Computed values

Pd10AgAu in P4/mmm
functional: EAM (force field)
mixing energy relative to Pd5Au and Pd5Ag in the P4/mmm structure: 0.995 meV per atom